Calculated properties

According to PBEsol+D3(BJ)+U, Zn2STe (space group P-4m2) ((001)-plane biaxial strain: +3%, cell clamped out of plane) has an E(ε) − E(0) of 16.92 meV/atom and a mean in-plane stress (negative in compression) of 3.891 GPa. At the DFT (PBEsol) level, indium aluminum phosphide (InAl3P4) (space group P-4m2) shows a polycrystalline transverse sound velocity of 3.681 km/s and an elastic-constant Debye temperature TD of 438.6 K. At the PET-OMat-S (machine-learned potential) level, hafnium zirconium aluminum carbide (HfZr3Al2C2) (space group P3m1) (remark: without LO-TO splitting) shows an ω_max(Γ) of 577 cm⁻¹. At the DFT (PBEsol) level, matlockite-type PbFBr (remark: without LO-TO splitting) shows an ω_max(Γ) of 263 cm⁻¹. According to r2SCAN meta-GGA, fluorite-type lanthanum dihydride has an electron-phonon coupling constant λ of 0.260 and an electronic MFP λe (T = 300 K) of 8.116 nm. At the DFT (PBEsol) level, Ge2Si (space group I41/amd) shows a lowest optical phonon frequency at Γ (imaginary shown as negative) of 80.45 cm⁻¹, a mean κ_lat (T = 300 K) of 49.20 W/(m K) and a lattice thermal conductivity perpendicular to the c axis at room temperature of 55.14 W/(m K). According to DFT (PBEsol), sodium arsenide (space group P63/mmc) (remark: without LO-TO splitting) has an ω_max(Γ) of 210 cm⁻¹. According to DFT (PBE), InI (space group P63/mmc) has a formation energy of -0.77 eV per atom. In the lab, InI (Cmcm) shows a formation enthalpy of -116.4 kJ/mol (298 K).